rhombohedral aluminum carbide, +1.2% uniaxial strain along [11-20]
functional: HSE06
calculated band gap: 2.04 eV
experiment: unstrained Al4C3 (R-3m): band gap 2.0 eV (approximate value)